First-principles data

Compound	Symmetry	Functional	Remark	Formation energy from the elements [eV/atom]	measured
rhombohedral Sb2RuFeO6	R3	DFT-PBEsol	-	-1.07	-
SnSiO4	P321	DFT-r2SCAN	-	-2.20	-
zircon-type BTaO4	-	r2SCAN+D3(BJ)	-	-2.96	-
trigonal Nb2Mo2S7Se	P3m1	SevenNet-l3i5 (machine-learned potential)	doubtful: it includes the strain energy of another functional's geometry	-0.88	-
trigonal Pt2S2SeTe	P3m1	PET-MAD-S 1.6 (machine-learned potential)	doubtful: it includes the strain energy of another functional's geometry	0.09	-
monoclinic In3AlGaP5	Cm	DFT-PBEsol	-	-0.31	-
merenskyite (PdTe2)	-	r2SCAN+rVV10	-	-0.35	formation enthalpy = -75.75 kJ/mol, or -0.2617 eV/atom (298.15 K, solution calorimetry)
orthorhombic HfTiSi2O8	Pmmm	SevenNet-0 (machine-learned potential)	-	-2.80	-
alpha-quartz SiO2	-	rSCAN	doubtful: it includes the strain energy of another functional's geometry	-2.95	formation enthalpy = -910.94 kJ/mol (alpha, 298 K)
rhombohedral ZrVSiN	R3m	DFT-PBEsol	doubtful: it includes the strain energy of another functional's geometry	-0.94	-
monoclinic ZrMo2SnS8	P2	rev-vdW-DF2	-	-0.84	-
trigonal YAlGaN3	P3m1	DFT-PBE	doubtful: it includes the strain energy of another functional's geometry	-0.81	-